Simulation summary

| Crystal | Case | Functional | Remark | Result |
|---|---|---|---|---|
| m-HfO2 | Ca_Hf-W_Hf associate, charge -1, spin 1/2, about C1 symmetry, nucleus: O with 1 W at 2.14 Å and 3 Hf at 2.16 to 2.26 Å, 2.14 Å from the atom with the most spin | HSE06 | - | isotropic hyperfine interaction with the oxygen-17 nucleus -0.62 MHz; ¹⁷O dipolar hyperfine coupling T (A∥ = a_iso + 2T) -3.76 MHz; oxygen-17 quadrupole coupling constant (QCC) -2.16 MHz; asymmetry of the EFG tensor 0.35; spin-up minus spin-down electron count in the atom's Voronoi cell 0.029 electrons; p-orbital spin population in the atom's PAW sphere 0.007 electrons |
| bare Si(100) in the p(2×2) buckled-dimer reconstruction | C atom (bonded to 3 H and C) of intact adsorbed EtNH2, adsorbed at an areal density of 0.85/nm² | r2SCAN ΔSCF on r2SCAN+rVV10 geometries | - | C 1s binding energy (referenced to the vacuum level of the adsorbate-free surface, calibrated to one measured line) 290.87 eV |
| bare wurtzite ZnO(10-10) | ordered monolayer of the sulfonic acid C6H6O3S (R-SO3H → RSO3* + H*, R = phenyl, H* on a surface anion), 3.98 molecules per nm², 2 per cell | BEEF-vdW on rev-vdW-DF2 geometries | this kind of calculation missed its lab check; such changes were mostly too negative | work function change upon coating (vacuum level shift, no band bending) -0.66 eV |
| interstitial O near the interface of Al2O3 on 4H-SiC(0001) | 0.4 Å into the amorphous Al2O3 from interface 2, the C face, (000-1), of 4H-SiC against Al2O3, bonded to 1 C + 2 Si at charge +2, bonded to 1 Al + 1 C at charge -2 | HSE06 | one site in one model; a metastable level; includes a wider rearrangement of the stack; involves a charge that breaks a bond of the interface's own; not converged with the cell's size; this method missed its lab check | thermodynamic transition level ε(-1/-2) relative to the valence band maximum of amorphous Al2O3 2.90 eV; E_CBM(a-Al2O3) − ε(-1/-2) 2.54 eV |